Simulation summary

With WC, we obtain for orthorhombic SnSi2 (space group Imm2) (remark: doubtful: it includes the strain energy of another functional's geometry) an E_f of 0.11 eV atom⁻¹.